DFT results

Ga3AlGeO8 (space group #8), neutral H interstitial, 26-atom cell, from the pure elements
functional: MACE-MPA-0 (machine-learned potential)
formation energy E_f: -0.1 eV